DFT results

With r2SCAN, we obtain for barytocalcite BaCa(CO3)2 (300 K) a phonon thermal conductivity of 1.5 W/m-K, an isotopically pure lattice thermal conductivity of 1.5 W/m-K, a κph with boundary scattering for 100 nm grains of 1.3 W/m-K, a lattice thermal diffusivity of 0.74 mm²/s and a heat-capacity-weighted anharmonic linewidth-to-frequency ratio in percent of 3.9.
With r2SCAN+U, we obtain for Fe2P2O7 (space group P21/c) (300 K) a κL,c of 1.6 W/m-K.
Calculations on Tl3PO4 (space group P63) (300 K) with r2SCAN yield a κL,c of 1.2 W/m-K.
With r2SCAN+rVV10, we obtain for C4H8Cl2CoO2 (space group C2/c) (at 300 K) a phonon thermal conductivity along the a axis of 0.59 W/m-K, a κph ∥ b of 0.88 W/m-K and a κL,c of 0.95 W/m-K.
Calculations on Cr(BF4)2 (space group C2/c) (300 K) with r2SCAN+U yield a κL,c of 1.1 W/m-K.
With r2SCAN+U, we obtain for NaCoPO4 (space group P21/c) (300 K) a phonon thermal conductivity of 2.4 W/m-K, an isotopically pure lattice thermal conductivity of 2.4 W/m-K, a κph with boundary scattering for 100 nm grains of 1.9 W/m-K, a lattice thermal diffusivity of 1.2 mm²/s and a heat-capacity-weighted anharmonic linewidth-to-frequency ratio in percent of 3.0.
With r2SCAN+U, we obtain for beta-MnO2 (space group P42/mnm) (600 K) a phonon thermal conductivity along the a axis of 19 W/m-K and a κph ∥ b of 19 W/m-K.
With r2SCAN+U, we obtain for CsFeMo2O8 (space group P-3) (300 K) a phonon thermal conductivity of 1.4 W/m-K, an isotopically pure lattice thermal conductivity of 1.4 W/m-K, a κph with boundary scattering for 100 nm grains of 1.3 W/m-K, a lattice thermal diffusivity of 0.81 mm²/s and a heat-capacity-weighted anharmonic linewidth-to-frequency ratio in percent of 4.3.
Calculations on Rb2SrP2O6 (space group C2/m) (at 300 K) with r2SCAN yield a phonon thermal conductivity of 1.6 W/m-K, an isotopically pure lattice thermal conductivity of 1.6 W/m-K, a κph with boundary scattering for 100 nm grains of 1.4 W/m-K, a lattice thermal diffusivity of 0.88 mm²/s and a heat-capacity-weighted anharmonic linewidth-to-frequency ratio in percent of 2.9.
With r2SCAN, we obtain for LuNbO4 (space group C2/m) (at 600 K) a phonon thermal conductivity of 2.7 W/m-K, an isotopically pure lattice thermal conductivity of 2.7 W/m-K, a κph with boundary scattering for 100 nm grains of 2.5 W/m-K, a lattice thermal diffusivity of 1.0 mm²/s, a heat-capacity-weighted anharmonic linewidth-to-frequency ratio in percent of 7.2 and a cubic anharmonicity of the forces at classical thermal amplitudes as a percentage of the harmonic term of 20.
With r2SCAN, we obtain for SrSO4 (space group P6422) (at 600 K) a phonon thermal conductivity of 1.7 W/m-K, an isotopically pure lattice thermal conductivity of 1.7 W/m-K, a κph with boundary scattering for 100 nm grains of 1.5 W/m-K, a lattice thermal diffusivity of 0.78 mm²/s and a heat-capacity-weighted anharmonic linewidth-to-frequency ratio in percent of 4.1.
With r2SCAN, we obtain for AgPd(SO4)2 (space group C2/m) (at 300 K) a phonon thermal conductivity of 1.8 W/m-K, an isotopically pure lattice thermal conductivity of 1.8 W/m-K, a κph with boundary scattering for 100 nm grains of 1.6 W/m-K, a lattice thermal diffusivity of 0.83 mm²/s and a heat-capacity-weighted anharmonic linewidth-to-frequency ratio in percent of 4.0.
With r2SCAN, we obtain for CaCuP4O12 (space group C2/c) (300 K) a κph ∥ b of 2.1 W/m-K.
Calculations on Cu2SO4 (space group C2/c) (at 300 K) with r2SCAN yield a κL,c of 1.5 W/m-K.
With r2SCAN, we obtain for SrGaH5 (space group Pnma) (300 K) a κph ∥ b of 3.4 W/m-K and a κL,c of 1.6 W/m-K.
With r2SCAN, we obtain for MgCN2 (space group P63/mmc) (at 600 K) a phonon thermal conductivity along the a axis of 12 W/m-K, a κph ∥ b of 12 W/m-K and a κL,c of 12 W/m-K.
Calculations on NdCu3Fe4O12 (space group Im-3) (at 300 K) with r2SCAN+U yield a phonon thermal conductivity of 11 W/m-K, a κph with boundary scattering for 100 nm grains of 5.5 W/m-K and a lattice thermal diffusivity of 3.4 mm²/s.
Calculations on In2(CN2)3 (space group R-3c) (300 K) with r2SCAN yield a κL,c of 9.5 W/m-K.
With r2SCAN, we obtain for CaB5O7F3 (space group Cmc21) (600 K) a phonon thermal conductivity along the a axis of 2.2 W/m-K, a κph ∥ b of 1.2 W/m-K and a κL,c of 2.2 W/m-K.
With r2SCAN, we obtain for Y2Mo3O12 (space group Pba2) (300 K) a phonon thermal conductivity of 1.2 W/m-K, an isotopically pure lattice thermal conductivity of 1.2 W/m-K, a κph with boundary scattering for 100 nm grains of 1.0 W/m-K, a lattice thermal diffusivity of 0.64 mm²/s and a heat-capacity-weighted anharmonic linewidth-to-frequency ratio in percent of 3.6.
With r2SCAN, we obtain for Cs2B12H12 (space group Fm-3) (at 300 K) a phonon thermal conductivity of 1.2 W/m-K, an isotopically pure lattice thermal conductivity of 1.2 W/m-K, a κph with boundary scattering for 100 nm grains of 0.81 W/m-K, a lattice thermal diffusivity of 1.0 mm²/s and a heat-capacity-weighted anharmonic linewidth-to-frequency ratio in percent of 2.2.
Calculations on C2H13B11KNO (space group C2/m) (at 300 K) with r2SCAN+rVV10 yield a phonon thermal conductivity of 0.51 W/m-K, an isotopically pure lattice thermal conductivity of 0.51 W/m-K, a κph with boundary scattering for 100 nm grains of 0.48 W/m-K, a lattice thermal diffusivity of 0.31 mm²/s and a heat-capacity-weighted anharmonic linewidth-to-frequency ratio in percent of 3.9.
With r2SCAN, we obtain for RaPbSi2O6 (space group Cmcm) (300 K) a phonon thermal conductivity along the a axis of 1.7 W/m-K and a κL,c of 2.6 W/m-K.
With r2SCAN, we obtain for LaCrO4(OH) (space group P21/c) (at 300 K) a phonon thermal conductivity along the a axis of 1.8 W/m-K and a κph ∥ b of 1.2 W/m-K.